DFT results

Formula; Space group; Theory; Total magnetic moment per atom [μB/atom]
PdMg2La; Cmcm; DFT-r2SCAN; 0.00